Q: What does r2SCAN meta-GGA give for the inner-shell 3d electrons of As atoms in AsLaSeSr (R3m) (reference: arsenic, in space group 166)?
A: The binding energy from the valence band top is 38.70 eV, the binding energy shift is -3.00 eV, the initial state part of the shift is -3.44 eV and the screening part of the shift is 0.44 eV.

Q: What does HSE06 hybrid DFT give for the inner-shell 1s electrons of O atoms in MgO?
A: The binding energy from the valence band top is 526.76 eV.